At the GGA-PBE level, W7Cr (C2/m, No. 12) shows a mean distance from the Cr site to its 8 nearest neighbours of 2.721 Å.